DFT results

| compound | symmetry | system | method | Li–Ge bond length at the defect (64-site supercell, single k-point) [Å] |
|---|---|---|---|---|
| diamond cubic Si | Fd-3m | Ge on Si's site next to interstitial Li, charge +1, C3v symmetry | HSE06 at r2SCAN's lattice | 2.436 |